{"compound": "ZnP₂S₃", "space_group": "#2", "method": "r2SCAN+rVV10 with independent particles and HSE06's gap, at long wavelengths", "independent-particle birefringence Δn in the long-wavelength limit": 0.505, "index of refraction n(λ → ∞) at the independent-particle level": 2.65}
{"compound": "Ba₂InO₃Cl", "space_group": "#129", "method": "r2SCAN with independent particles and G0W0's gap, at long wavelengths", "independent-particle birefringence Δn in the long-wavelength limit": 0.003, "index of refraction n(λ → ∞) at the independent-particle level": 1.89}
{"compound": "gold(III) phosphate", "space_group": "#15", "method": "r2SCAN+rVV10 with independent particles and HSE06's gap, at long wavelengths", "independent-particle birefringence Δn in the long-wavelength limit": 0.283, "index of refraction n(λ → ∞) at the independent-particle level": 1.96}
{"compound": "AcSeBr", "space_group": "#14", "method": "r2SCAN with independent particles and HSE06's gap, at long wavelengths", "independent-particle birefringence Δn in the long-wavelength limit": 0.090, "index of refraction n(λ → ∞) at the independent-particle level": 2.12}